First-principles data

HSE06@PBE predicts that a (001) film of MgS (about 10 Å thick, with Ca for the outermost Mg) has a calculated band gap of 3.90 eV. HSE06@PBE predicts that AlN in Fm-3m has a calculated band gap of 5.98 eV. In the lab, AlN (wurtzite, P63mc) shows a band gap of 5.9 eV (300 K).